* Rb2AuCuO2 (C2/m, No. 12): r2SCAN me* 0.96 m₀
* GaInBN3 (Amm2): LDA me* 0.21 m₀
* Mg8S7Se (P3m1), -0.5% uniaxial strain along [0001]: r2SCAN me* 0.27 m₀
* K2NaAsCl6 (Fm-3m): PBEsol me* 0.52 m₀
* Ga5AlP6 (Cm), -3% uniaxial strain along [010], other dimensions held: PBE+D3 (remark: doubtful) me* 0.35 m₀
* ScAl5N6 (C2/m, No. 12), uniaxial strain ∥ [010]: +2%: LDA (VWN) me* 0.49 m₀
* ringwoodite (Mg2SiO4), uniaxial strain ∥ [110]: -1.6%: LDA me* 0.40 m₀
* Sb2GaP2As (Cm, No. 8): PBE (remark: doubtful: the gap is so narrow that the bands may be inverted) me* 0.59 m₀
* SiGe (R-3m, No. 166), uniaxial strain ∥ [0001]: +0.5%: revPBE me* 0.20 m₀
* NiO (R-3m, No. 166), biaxially strained by +3% in the (11-20) plane: PBEsol (remark: doubtful) me* 0.95 m₀
* Mg2CaHgO4 (R3m, No. 160), under 5 GPa pressure: vdW-DF me* 0.41 m₀
* HfSeS (P-3m1, No. 164), biaxially strained by +3% in the (0001) plane: LDA (VWN) me* 0.57 m₀
* MgCdZn2O4 (P3m1, No. 156), biaxially strained by -1% in the (11-20) plane: PBEsol me* 0.16 m₀
* AuScCl4 (C2/m, No. 12): PBE (remark: doubtful) me* 1.27 m₀
* BaCaSn2O6 (P4/mmm): PBEsol me* 0.19 m₀
* SnSi2C3 (Cm, No. 8): WC me* 0.30 m₀